Calculated properties

Task: estimate the DFT-HSE06 result for Sn on Ge's site next to a vacancy of Ge in diamond-cubic Ge (Fd-3m) (in its lowest form at each charge).
Answer: formation enthalpy change ΔHf of the defect (q = -1, EF = E_VBM) at -1.5% hydrostatic volumetric strain -113 meV, formation enthalpy change ΔHf of the defect (q = -1, EF = E_VBM) at +1.5% hydrostatic volumetric strain 99 meV, change in defect formation energy at -2% biaxial strain in the (001) plane, most favorable orientation, charge state -1, Fermi level at the VBM -410 meV, change in defect formation energy at +2% biaxial strain in the (001) plane, most favorable orientation, charge state -1, Fermi level at the VBM -84 meV, strain-induced shift in formation energy for the lowest-energy defect orientation, uniaxial stress along [110], -1% strain, q = -1, EF = E_VBM -192 meV and strain-induced shift in formation energy for the lowest-energy defect orientation, uniaxial stress along [110], +1% strain, q = -1, EF = E_VBM -92 meV

Task: estimate the DFT-HSE06 result for iron incorporated on the gallium sublattice complexed with zinc incorporated on the gallium sublattice in beta-Ga2O3 (C2/m, #12) (most favourable atomic arrangement for each defect charge) (remark: the supercell may bias an open shell's anisotropy; not checked against measurements).
Answer: ΔE^f (q = 0, hydrostatic, ΔV/V0 = -1.5%) 25 meV, ΔE^f (q = 0, hydrostatic, ΔV/V0 = +1.5%) -27 meV, strain-induced shift in formation energy under -2% in-plane biaxial strain on (001), charge state q = 0 13 meV, strain-induced shift in formation energy under +2% in-plane biaxial strain on (001), charge state q = 0 -38 meV, formation energy relative to the unstrained crystal at -1% strain under [100] uniaxial stress, defect charge 0 -1 meV and formation energy relative to the unstrained crystal at +1% strain under [100] uniaxial stress, defect charge 0 -9 meV

Q: What does DFT-HSE06 give for strontium incorporated on the zirconium sublattice complexed with an oxygen-site vacancy in monoclinic ZrO2 (P2_1/c, #14) (most favourable atomic arrangement for each defect charge) (remark: the supercell may bias an open shell's anisotropy; not checked against measurements)?
A: The formation enthalpy change ΔHf of the defect (q = -1, EF = E_VBM) at -1.5% hydrostatic volumetric strain is 149 meV, the formation enthalpy change ΔHf of the defect (q = -1, EF = E_VBM) at +1.5% hydrostatic volumetric strain is -149 meV, the change in defect formation energy at -2% biaxial strain in the (001) plane for charge state -1, with the Fermi level at the VBM is 395 meV, the change in defect formation energy at +2% biaxial strain in the (001) plane for charge state -1, with the Fermi level at the VBM is -367 meV, the change in defect formation energy at -1% strain under uniaxial stress along [100], charge state -1, Fermi level at the VBM is 63 meV and the change in defect formation energy at +1% strain under uniaxial stress along [100], charge state -1, Fermi level at the VBM is -74 meV.

Q: What does DFT-HSE06 give for zinc incorporated on the boron sublattice in cubic BAs (most favourable atomic arrangement for each defect charge) (remark: not checked against measurements)?
A: The ΔE^f (q = 0, hydrostatic, ΔV/V0 = -1.5%) is 202 meV, the ΔE^f (q = 0, hydrostatic, ΔV/V0 = +1.5%) is -197 meV, the E_f(ε) − E_f(0) for charge state q = 0, biaxial strain ε = -2% in the (001) plane, most favorable orientation is 318 meV, the change in defect formation energy at -1% strain under uniaxial stress along [110] for charge state 0, most favorable orientation is 40 meV and the change in defect formation energy at +1% strain under uniaxial stress along [110] for charge state 0, most favorable orientation is -126 meV.

Task: estimate the DFT-HSE06 result for Cu on Ga's site next to Sn on Ga's site in zinc-blende GaAs (F-43m) (in its lowest form at each charge).
Answer: ΔE^f (q = 0, hydrostatic, ΔV/V0 = -1.5%) 41 meV, ΔE^f (q = 0, hydrostatic, ΔV/V0 = +1.5%) -41 meV, E_f(ε) − E_f(0) for charge state q = 0, biaxial strain ε = -2% in the (001) plane, most favorable orientation -20 meV, E_f(ε) − E_f(0) for charge state q = 0, biaxial strain ε = +2% in the (001) plane, most favorable orientation -166 meV, change in defect formation energy at -1% strain under uniaxial stress along [110] for charge state 0, most favorable orientation -38 meV and change in defect formation energy at +1% strain under uniaxial stress along [110] for charge state 0, most favorable orientation -43 meV

Task: estimate the DFT-HSE06 result for fluorine incorporated on the oxygen sublattice complexed with silicon incorporated on the yttrium sublattice in cubic Y2O3 (Ia-3, #206) (most favourable atomic arrangement for each defect charge) (remark: not checked against measurements).
Answer: formation enthalpy change ΔHf of the defect (q = +2, EF = E_VBM) at -1.5% hydrostatic volumetric strain -156 meV, formation enthalpy change ΔHf of the defect (q = +2, EF = E_VBM) at +1.5% hydrostatic volumetric strain 137 meV, change in defect formation energy at -2% biaxial strain in the (001) plane, most favorable orientation, charge state +2, Fermi level at the VBM -224 meV, change in defect formation energy at +2% biaxial strain in the (001) plane, most favorable orientation, charge state +2, Fermi level at the VBM 200 meV, strain-induced shift in formation energy for the lowest-energy defect orientation, uniaxial stress along [110], -1% strain, q = +2, EF = E_VBM -56 meV and strain-induced shift in formation energy for the lowest-energy defect orientation, uniaxial stress along [110], +1% strain, q = +2, EF = E_VBM 30 meV

Q: What does DFT-HSE06 give for arsenic incorporated on the nitrogen sublattice complexed with iron incorporated on the gallium sublattice in GaN (most favourable atomic arrangement for each defect charge) (remark: not checked against measurements)?
A: The formation enthalpy change ΔHf of the defect (q = -1, EF = E_VBM) at -1.5% hydrostatic volumetric strain is 353 meV, the formation enthalpy change ΔHf of the defect (q = -1, EF = E_VBM) at +1.5% hydrostatic volumetric strain is -346 meV, the change in defect formation energy at -2% biaxial strain in the (001) plane for charge state -1, with the Fermi level at the VBM is 686 meV, the change in defect formation energy at +2% biaxial strain in the (001) plane for charge state -1, with the Fermi level at the VBM is -837 meV, the strain-induced shift in formation energy for the lowest-energy defect orientation, uniaxial stress along [100], -1% strain, q = -1, EF = E_VBM is 72 meV and the strain-induced shift in formation energy for the lowest-energy defect orientation, uniaxial stress along [100], +1% strain, q = -1, EF = E_VBM is -164 meV.

Task: estimate the DFT-HSE06 result for Pd on Ga's site in CuAu-I ordered InGaAs2 (P-4m2) (an ordered alloy, in its lowest form at each charge) (remark: the spin is unsure; not checked against measurements).
Answer: formation enthalpy change ΔHf of the defect (q = +1, EF = E_VBM) at -1.5% hydrostatic volumetric strain -15 meV, formation enthalpy change ΔHf of the defect (q = +1, EF = E_VBM) at +1.5% hydrostatic volumetric strain 13 meV and strain-induced shift in formation energy for the lowest-energy defect orientation, uniaxial stress along tetragonal [100], +1% strain, q = +1, EF = E_VBM -70 meV